{"compound": "Zn5S3Se2", "space_group": "Imm2", "method": "sX-LDA", "calculated VBM–CBM gap [eV]": 2.64}
{"compound": "ZrTiTaGe2", "space_group": "Cmmm", "method": "hybrid DFT (HSE06)", "formation energy from the elements [eV atom⁻¹]": -0.74}
{"compound": "CaScPt₂Al", "space_group": "I4̄m2", "method": "r2SCAN-L", "remark": "doubtful: it includes the strain energy of another functional's geometry", "formation energy from the elements [eV atom⁻¹]": -1.06}
{"compound": "ScIn2Ga3N6", "space_group": "P3m1", "system": "Ge substituting for N (next to 3 Ga and 1 Sc), 1 in 24", "method": "DFT (r2SCAN)", "remark": "doubtful", "net μ_spin per cell [Bohr magnetons]": 0.000, "maximum spin magnetic moment on a single atom [Bohr magnetons]": 0.000}